Crystal & System & Theory & d_O–C of the adsorbed species [Å] \\
\hline
CO2 adsorbed on Ir(211) precovered with 9.1 CO per nm² & 1.09 nm² cell & rev-vdW-DF2 & 1.17 \\